Computed values

1. Rb3Na (P63/mmc): r2SCAN+rVV10 net magnetic moment μ 0.00 μ_B/atom
2. orthorhombic Er-Au-Al compound Er₃Au₄Al₄ (Immm, #71): r2SCAN meta-GGA (remark: 4f moments left out) net magnetic moment μ 0.00 μ_B/atom
3. tetragonal La₃Nb₂N₆ (lanthanum niobium nitride) (I4/mmm, #139): r2SCAN meta-GGA net magnetic moment μ 0.00 μ_B/atom
4. K2AgNbS4 (Fddd): r2SCAN+rVV10 net magnetic moment μ 0.00 μ_B/atom
5. cubic Co-Pt compound Co₁₂Pt₁₇ (I-43m, #217): r2SCAN meta-GGA net magnetic moment μ 1.10 μ_B/atom
6. alpha-Li₃BN₂: HSE06 hybrid DFT net magnetic moment μ 0.00 μ_B/atom
7. tetragonal Ti-Nb-Bi compound Ti₂NbBi (P4/mmm, #123): r2SCAN meta-GGA net magnetic moment μ 0.00 μ_B/atom
8. monoclinic K₁₆GeSi₇Se₈S₁₆ (Cm, #8): r2SCAN+rVV10 net magnetic moment μ 0.00 μ_B/atom
9. tetragonal HfNbC (hafnium niobium carbide) (P4/nmm, #129): r2SCAN meta-GGA net magnetic moment μ 0.00 μ_B/atom
10. RbMoO2(AsO4) (Fddd): HSE06 hybrid DFT net magnetic moment μ 0.00 μ_B/atom
11. tetragonal Co-Al compound Co₈Al (I4/mmm, #139): r2SCAN meta-GGA net magnetic moment μ 1.52 μ_B/atom
12. cubic Li-Pt-Bi compound LiPtBi (F-43m, #216): r2SCAN meta-GGA net magnetic moment μ 0.00 μ_B/atom
13. monoclinic BaLaBi₂S₆ (barium lanthanum bismuth sulfide) (P2₁/c, #14): r2SCAN+rVV10 net magnetic moment μ 0.00 μ_B/atom
14. cubic Ho-Pd-Ga compound Ho₄PdGa₁₂ (Im-3m, #229): r2SCAN meta-GGA (remark: 4f moments left out) net magnetic moment μ 0.00 μ_B/atom
15. perovskite CaZrS3 (Pnma): r2SCAN meta-GGA net magnetic moment μ 0.00 μ_B/atom
16. rhombohedral MnSn₂Se₄ (manganese tin selenide) (R-3m, #166): r2SCAN+rVV10 net magnetic moment μ 0.00 μ_B/atom
17. Ca6Hg5Tl (Immm): r2SCAN+rVV10 net magnetic moment μ 0.00 μ_B/atom
18. rhombohedral CaVO₂ (calcium vanadium oxide) (R-3m, #166): HSE06 hybrid DFT net magnetic moment μ 0.00 μ_B/atom
19. cubic Nb₃Cd₂N (niobium cadmium nitride) (P4₁32, #213): r2SCAN meta-GGA net magnetic moment μ 0.00 μ_B/atom
20. tetragonal RuNbO₄ (ruthenium niobium oxide) (I4₁md, #109): r2SCAN+rVV10 net magnetic moment μ 0.17 μ_B/atom
21. hexagonal Sc₅Si₃ (scandium silicide) (P6₃/mcm, #193): revTPSS net magnetic moment μ 0.00 μ_B/atom
22. TlBiO3 (R-3): r2SCAN meta-GGA net magnetic moment μ 0.00 μ_B/atom
23. Mg7Si8O22(O2) (C2/m): r2SCAN meta-GGA net magnetic moment μ 0.00 μ_B/atom
24. orthorhombic CaInI₃ (calcium indium iodide) (Cmcm, #63): r2SCAN meta-GGA net magnetic moment μ 0.00 μ_B/atom